Calculated properties

PBEsol on HSE06 geometries gives a pair made of a native N interstitial and a native N interstitial in AlN (charge +1, spin 1/2, about C1 symmetry, nucleus: Al with 4 N at 1.87 to 1.88 Å, 2.76 Å from the atom with the most spin) (remark: the isotropic part lacks core polarization) an isotropic component of the aluminum-27 hyperfine interaction of 34.7 MHz and a ²⁷Al dipolar hyperfine coupling b (A_∥ = a_iso + 2b) of 2.90 MHz.